[r²SCAN] Ti substituting for Si at the coincidence interface of C54 TiSi2(001) with N-terminated TiN(111), one antisite atom per 1.38 nm², matched at 7:19 surface cells, rotated by 4.2°, TiN strained by -3.1% and -3.6%, with a the shortest axis and c the longest (remark: not checked against measurements; an idealized interface, with no sites tried inside the TiN; the fracture surfaces are metastable; the host has moments that may be an artifact; the conductor would break within itself first): ΔE_seg^s, bulk TiSi2 substitutional site → TiSi2 fracture surface, antisite atom (negative if segregation is favored) = -1.78 eV
[r²SCAN] C54 TiSi2(001)/TaN(0001) (WC type, Ta-terminated) coincidence interface with P at a substitutional Ti site, one solute in every 1.38 nm², 7:19 surface cells coincident, 4.2° twist, TaN lattice strained by -1.2% and -1.8%, axes ordered from a (shortest) to c (longest) (remark: not checked against measurements; an idealized interface, with no sites tried inside the TaN; the host has moments that may be an artifact; may depend strongly on the coverage; the conductor would break within itself first): surface segregation energy from a substitutional site in bulk TiSi2 to the TaN fracture surface (negative if favorable) = -5.87 eV